Computed values

[RPBE on r2SCAN+rVV10 geometries] Ta adatom on free-standing O-doped 1H-WSe2 monolayer (one upper-face Se replaced by O) (remark: not checked against measurements; a trap on the path costs more to leave; from below, a trap on the path costs more to leave; the highest hop lies on one face, not in the crossing; assumes that the spin changes freely): barrier to pass through the sheet from where it lands (from above) = 1.99 eV, barrier to pass through the sheet from where it lands (from below) = 0.03 eV
[r2SCAN+rVV10] one Bi atom on free-standing pristine monolayer 1H-WSe2 (remark: not checked against measurements; assumes that the spin changes freely): barrier to pass through the sheet from where it lands = 6.73 eV
[HSE06+rVV10 on r2SCAN+rVV10 geometries] one Rh atom on free-standing pristine monolayer 1T-PtS2 (remark: not checked against measurements; may not be converged; a trap on the path costs more to leave): barrier to pass through the sheet from where it lands = 2.67 eV
[HSE06+rVV10 on r2SCAN+rVV10 geometries] Ga adatom on free-standing graphene with a hexavacancy (one six-membered ring missing) whose 6 rim atoms are replaced by N (remark: not checked against measurements; leaving the opening costs more): barrier to pass through the sheet from where it lands = 0.03 eV
[r2SCAN+rVV10] single Co atom on freestanding pristine monolayer GaS (remark: not checked against measurements; a trap on the path costs more to leave): barrier to pass through the sheet from where it lands = 0.31 eV
[rev-vdW-DF2 on r2SCAN+rVV10 geometries] one Mo atom on free-standing monolayer 1H-MoS2 with a vacancy of one Mo and all its six S neighbours (remark: not checked against measurements; the empty opening is metastable; leaving the opening costs more): barrier to pass through the sheet from where it lands = 0.70 eV
[rev-vdW-DF2 on r2SCAN+rVV10 geometries] single Ru atom on freestanding pristine monolayer InSe (remark: not checked against measurements; may not be converged; a trap on the path costs more to leave; this method shows no barrier at that structure): barrier to pass through the sheet from where it lands = -0.21 eV
[r2SCAN+rVV10] one Ca atom on a perfect, vacancy-free 1H-WSe2 ML sheet (freestanding) (remark: not checked against measurements): barrier to pass through the sheet from where it lands = 4.41 eV
[RPBE on r2SCAN+rVV10 geometries] Sb adatom on free-standing 1H-MoSe2 monolayer with a Mo monovacancy (remark: not checked against measurements; the top is a crossing of two electronic states; a trap on the path costs more to leave; assumes that the spin changes freely; leaving the opening costs more): barrier to pass through the sheet from where it lands = 1.21 eV
[RPBE-D3(0) on r2SCAN+rVV10 geometries] single hydrogen atom on a perfect, unsupported hexagonal SiO2 double layer (remark: r2SCAN+rVV10 missed the one such barrier measured; partly strain, at r2SCAN+rVV10's lattice constant): barrier to pass through the sheet from where it lands = 0.05 eV, energy relative to the free atom (at the transition state for passing through) = 0.01 eV, barrier to pass through the sheet from its deepest site = 0.13 eV, energy relative to ½ H2 (at the transition state for passing through) = 2.29 eV
[RPBE on r2SCAN+rVV10 geometries] free-standing h-BN monolayer with one hexagonal ring removed and its 6 rim atoms each terminated with one H, plus one Nb adatom (remark: not checked against measurements): barrier to pass through the sheet from where it lands = 0.29 eV, barrier to pass through the sheet from its deepest site = 0.44 eV
[r2SCAN+rVV10] single Zr atom on suspended h-BN monolayer with a tetravacancy centred on one N whose 6 edge atoms are substituted by O (remark: not checked against measurements; the atom falls into the opening, which then holds it; a hop in from further out wasn't calculated; leaving the opening costs more): barrier to pass through the sheet from where it lands = 0.00 eV